{"formula": "GaAlN2", "sg": "R3m", "xc": "r²SCAN", "a-axis lattice constant [Å]": 3.135, "c lattice constant [Å]": 61.45}
{"formula": "TiTaS2Te2", "sg": "C2/m", "case": "sheet, 2 layers", "xc": "r2SCAN+rVV10", "WF [eV]": 4.79}